Calculated properties

Crystal	Space group	System	Functional	Result	measured
body-centered tetragonal In(001) surface	-	14.0 Å thick layer	DFT (PBEsol)	electronic DOS in a window of about ±0.2 eV centered on the Fermi energy 0.497 states/eV per atom	-
CdI2-type MgCl₂	-	two-dimensional structure, layer count 2	DFT (LDA)	calculated minimum vertical band gap 5.448 eV	bulk MgCl2 (R-3m): band gap 9.2 eV
ZnSiAsBi	R3m	(11-20) surface, 4.2 Å film	vdW-DF-C09	IP 4.87 eV	-
ZrO₂	-	slab cut parallel to the (100) plane, ≈8-Å-thick layer	DFT (PBEsol)	a-axis lattice constant 5.050 Å; b lattice parameter 5.070 Å; mean nearest-neighbour distance 2.018 Å; vertical distance between the top and bottom atoms 7.161 Å	-